Calculated properties

[GFN1-xTB (tight binding)] Si7C in I-42m, at 2.5 GPa: volume = 18.3 Å^3/atom